According to r²SCAN0, tetragonal BrF4Li5 (No. 87) has a computed electronic band gap of 9.24 eV. At the r2SCAN meta-GGA level, K3O(OH) (R3c) shows a computed electronic band gap of 2.30 eV. At the HSE06+D3 level, monoclinic CrMnN4Sc2 (No. 5) shows a computed electronic band gap of 0.52 eV. According to r2SCAN meta-GGA, K2NaFeF6 (Fm-3m) has a computed electronic band gap of 2.85 eV. According to HSE06 hybrid DFT, trigonal Ba2CsInO9Pa2 (No. 156) has a computed electronic band gap of 5.03 eV. At the r2SCAN meta-GGA level, Y4Cu3Ge5 (P-6m2) shows a computed electronic band gap of 0.00 eV. At the HSE06 hybrid DFT level, K2COS2·2H2O (P1) shows a computed electronic band gap of 3.84 eV. At the HSE06 hybrid DFT level, monoclinic B2Ba2CaO6 (No. 12) shows a computed electronic band gap of 6.37 eV. According to PBE+D3, AgSe2O5 (I-4) has a computed electronic band gap of 0.00 eV. According to GW (G0W0@r²SCAN), cubic BiBrH2Na6 (No. 225) (start: r²SCAN) has a computed electronic band gap of 2.82 eV. According to HSE06 hybrid DFT, rhombohedral HfMnO3 (No. 155) has a computed electronic band gap of 4.49 eV. According to GGA-PBE, tetragonal Al12Si3Ta2Ti3 (No. 119) (spin polarization neglected) has a computed electronic band gap of 0.00 eV.